Computed values

At the HSE06 (relaxed in HSE06) level, the molecular N2 interstitial defect in amorphous InZnO (In/Zn = 1/1) (cavity-adjacent position occupied in the 0 charge state by molecular N2, with a 2.22 Å Zn–N bond and the second N uncoordinated by metal, εF at the CBM, chemical potential taken from N2 gas) (remark: a learned potential made the glass; not checked against measurements; without dispersion; one site in one model) shows a formation energy (charge 0) of 1.75 eV.

At the RPBE//rev-vdW-DF2 level, cyclo[C(CH2CH3)(O)CHCHCHCH](ads) on Ru(0001) (remark: the same calculation in rev-vdW-DF2 missed its lab check) shows a formation energy (against CH4(g), H2O(g) and H2(g)) of 8.34 eV.

According to hybrid DFT (HSE06), interstitial O2 in an amorphous In–Ga–Zn oxide with atomic ratio In:Ga:Zn = 5:1:3 (relative to O2 gas with EF at the conduction band minimum, for a void-adjacent site whose q = 0 configuration is triplet O2 with neither O metal-bound) (remark: a learned potential made the glass; not checked against measurements, and a related check on crystals missed; without dispersion; one site in one model) has a formation energy (charge 0) of 0.83 eV and a formation energy (charge -1) of 0.43 eV.

According to HSE06 (relaxed in HSE06), interstitial O in amorphous In-Ga-O with an In/Ga atomic ratio of 3/1 (peroxide configuration when the defect charge is 0, one O coordinated to In at 2.12 and 2.24 Å, the other to In at 2.20 and 2.28 Å, Fermi energy at the conduction band edge, relative to ½O2) (remark: a learned potential made the glass; not checked against measurements, and a related check on crystals missed; one site in one model) has a formation energy (charge 0) of 0.96 eV, a formation energy (charge -1) of 0.86 eV and a formation energy (charge -2) of -0.04 eV.

At the r2SCAN+rVV10//rev-vdW-DF2 level, Al(C2H5)3Cl/Al3Ta(110) (Al-terminated) (remark: the same calculation in rev-vdW-DF2 missed its lab check) shows a formation energy (against Al(s), CH4(g), HCl(g) and H2(g)) of 2.04 eV.

At the DD-PBE0 level, interstitial O in amorphous In-Zn oxide (In:Zn = 1:3) (mean over sites, Fermi level at the conduction band minimum, against ½O2) (remark: a learned potential made the glass; not checked against measurements, and a related check on crystals missed) shows a formation energy (charge 0) of 0.83 eV and a formation energy (charge -2) of -0.87 eV.

According to rev-vdW-DF2, PH on Rh(211) (remark: this method missed its lab check) has a formation energy (against PH3(g) and H2(g)) of -2.95 eV.

At the RPBE//rev-vdW-DF2 level, AlH(CH3) adsorbed on Al/Sc-terminated Al3Sc(111) precovered with 16.4 Al per nm² (1.16 nm² cell) (remark: the same calculation in rev-vdW-DF2 missed its lab check on clean surfaces; the surface itself rearranges; an adsorbed state may be short-lived) shows a formation energy (against Al(s) and CH4(g)) of 0.63 eV and a change in adsorption energy from the clean surface (positive if weaker) of 0.57 eV.

At the rev-vdW-DF2 level, cyclic CCHCHCHCHCH adsorbed on Al-terminated RuAl(100) (remark: this method missed its lab check) shows a formation energy (against CH4(g) and H2(g)) of 6.11 eV.

At the hybrid DFT (HSE06) level, zinc substituting for aluminum near the interface of amorphous Al2O3 on amorphous InGaZn4O7 (0.9 Å into the amorphous Al2O3 from interface 1, at a site bonded to 4 O, Fermi level at the VBM of amorphous InGaZn4O7, against hcp Zn and fcc Al) (remark: one site in one model; a hybrid's energy for a metal is a doubtful reference; not checked against measurements) shows a formation energy (charge 0) of 6.04 eV and a formation energy (charge -1) of 6.67 eV.

According to rev-vdW-DF2, cyclo[C(CC)CCCHCHCH](ads) on Mo(321) (remark: this method missed its lab check) has a formation energy (against CH4(g) and H2(g)) of 6.71 eV.

At the RPBE//rev-vdW-DF2 level, SiH/t-MoSi2(112) (Si-terminated) (remark: the same calculation in rev-vdW-DF2 missed its lab check; the surface itself rearranges) shows a formation energy (against SiH4(g) and H2(g)) of -0.02 eV.

According to HISS, the F-for-O substitution in amorphous Ga-Zn oxide with 2 Ga to every 1 Zn (O position with first-shell Ga at 1.89, 1.93, 1.96 Å in the undefected host, EF at the CB minimum, (1/2)F2 and (1/2)O2 as energy references) (remark: a learned potential made the glass; not checked against measurements; one site in one model) has a formation energy (charge +1) of -0.08 eV.

At the rev-vdW-DF2 level, Mo(PF3)2 adsorbed on the Mo/N-terminated (001) surface of β-Mo2N (remark: this method missed its lab check; some starts fell apart, so it may be short-lived) shows a formation energy (against Mo(s), HF(g), PH3(g) and H2(g)) of -4.40 eV.

At the DFT (r2SCAN) level, O interstitial in amorphous InGaZnO4 (cooling rate 3 K/ps) (at a site where it rests at charge 0 as a peroxide ion, with O bonded to Ga at 1.98 Å, In at 2.13 Å, and O bonded to Zn at 2.01 Å, In at 2.23 Å, Fermi level at the conduction band minimum, against ½O2) (remark: a learned potential made the glass; not checked against measurements, and a related check on crystals missed; one site in one model) shows a formation energy (charge 0) of 1.11 eV and a formation energy (charge -2) of -0.56 eV.

According to rev-vdW-DF2, CH3C(N)NC on Ir(111) (remark: this method missed its lab check) has a formation energy (against CH4(g), NH3(g) and H2(g)) of 3.94 eV.